First-principles data

The etch step *Sr + *OH + HCl(g) → *Sr-Cl + H2O(g) (HCl turning OH into H2O, with its Cl going to Sr) on hydroxylated tetragonal SrTiO3(001), SrO-ended, with 3.3 OH that bridge two Sr and 3.3 lattice OH per nm² (1.21 nm² surface cell) was studied in r²SCAN+rVV10 (remark: the surface is metastable, as it has a lower form), where its bond length of the newly formed Sr–Cl bond in the product state equals 2.84 Å.